Computed values

Crystal  Symmetry  System  Theory  Result
Li₂MgGeS₄  I4̄  -  HSE12s  calculated direct band gap 4.303 eV
Ba₂MgBi₂  Cmc2₁  uniaxial strain ε = -2.4% along [010]  PBEsol  calculated direct band gap 0.538 eV
Fr₂AsOF₅  I4mm  uniaxial strain ε = -0.8% along [110]  HISS  calculated direct band gap 6.204 eV; directionally averaged hole effective mass (harmonic mean) 2.623 m₀
Rb2Pb2AsP  R3m  -  evGW0@r2SCAN  calculated direct band gap 0.675 eV